Task: estimate the r2SCAN result for the (100) surface plane of Zn5Cu4Ba2 in C2/m, No. 12 (10.2 Å thick film).
Answer: N(E) within ~0.2 eV of E_F 0.428 states/eV per atom